Simulation summary

formula, space group, theory, magnetic moment [μB per atom]
orthorhombic Ag1 F4 Li2, "Aea2, #41", r²SCAN, 0.00